{"compound": "perovskite CaTiO3 with 4 K for Ca and 4 Ta for Ti per 8 formula units", "system": "one quasi-random cell, stress-free, space group P1", "method": "PBEsol", "remark": "not checked against measurements; its symmetry isn't settled", "highest Γ-point optical phonon frequency (40-atom cell, without LO-TO splitting) [cm⁻¹]": 904}